{"formula": "sapphire (Al₂O₃)", "case": "nickel at an interstitial site, neutral defects, 1 × 10²⁰ cm⁻³, directionally averaged", "xc": "r²SCAN + T-matrix and Boltzmann transport", "remark": "this method missed its lab check", "lattice thermal conductivity at 300 K (free paths limited by boundaries to 20 nm) [W/(m K)]": 10.5, "lattice thermal conductivity at 300 K (free paths limited by boundaries to 100 nm) [W/(m K)]": 15.6, "lattice thermal conductivity at 300 K (free paths limited by boundaries to 1000 nm) [W/(m K)]": 21.2}
{"formula": "interstitial H in amorphous In-Sn-Zn oxide (In:Sn:Zn = 3:1:2)", "case": "mean over samples", "xc": "HSE06", "remark": "a learned potential made the glass; not checked against measurements; the RPA puts such levels lower in energy; some of its traps are shallow in r2SCAN, and may ionise in a larger cell", "transition level below conduction band (+1/-1, between each charge's most stable site) [eV]": -0.76}
{"formula": "NiSi₂", "sg": "Fm-3m, No. 225", "case": "fluorite structure, (111)[11-2] shear, other stress components relaxed", "xc": "r²SCAN", "strain normal to the plane (at 1.4% shear strain) [%]": 0.0, "strain normal to the plane (at 3.5% shear strain) [%]": 0.0, "strain normal to the plane (at 7% shear strain) [%]": 0.2, "strain normal to the plane (at 10.5% shear strain) [%]": 0.4, "strain normal to the plane (at 14% shear strain) [%]": 0.6, "strain normal to the plane (at 17.5% shear strain) [%]": 0.9}
{"formula": "Re", "sg": "P6₃/mmc, No. 194", "case": "freestanding 1.19 nm thick membrane with (10-10) surface orientation, made, N = 10 atomic layers, both surfaces ending in Re, truncated 0.80 Å above the next plane, T = 300 K, J ∥ [1-210], atomic-sphere-projected weights", "xc": "r²SCAN", "share of the ballistic conductance (layer 1 from the top) [%]": 13.6, "share of the ballistic conductance (layer 2 from the top) [%]": 9.9, "share of the ballistic conductance (layer 3 from the top) [%]": 9.7, "share of the ballistic conductance (layer 4 from the top) [%]": 8.9, "share of the ballistic conductance (layer 5 from the top) [%]": 8.1}
{"formula": "additional C atom in a-W₄N", "case": "in one cell, at the highest saddle of the easiest endless path, with nearby atoms W 1.94, W 1.96, W 2.22, W 2.28, W 2.30 Å away, without zero-point energy", "xc": "RPBE on rescaled r²SCAN geometries", "remark": "not checked against measurements; a cell of the glass isn't fully settled; the settled glass's own saddles weren't calculated, which makes the barrier unsure; for H in metallic glasses such barriers are mostly above the measured ones; a learned potential made the glass", "activation energy of permeation (per atom, from diamond) [eV]": 1.70}
{"formula": "4H-SiC", "case": "chromium at an interstitial site, 4H polytype, charge +1, 1 unpaired electron(s), no free-carrier scattering, 1×10²⁰ defects/cm³, 300 K, RTA", "xc": "HSE06 (partly with r²SCAN force constants) + T-matrix and Boltzmann transport", "remark": "the same calculation in r2SCAN missed its lab check on dopants that give free carriers; the defect's scattering is probably a little low; leaves out scattering by the defect's spin or reorientation", "phonon frequency (below which 50% of the heat is carried) [THz]": 3.3, "phonon mean free path (below which 50% of the heat is carried) [nm]": 1100}
{"formula": "InAl3As4", "sg": "P-43m", "case": "Nb on In's site, an ordered alloy", "xc": "r²SCAN with HSE06 band edges", "remark": "such peaks were too low in GaN", "emission peak if radiative (electron capture at charge +1) [eV]": 1.32}
{"formula": "the gas-phase dissociation Zr(SiMe3)(OMe)3 → Zr(SiMe3)(OMe)2 + OCH3", "xc": "r²SCAN-D4//ωB97X-D3(BJ)", "remark": "not checked against measurements", "bond dissociation energy at 0 K [eV]": 4.99}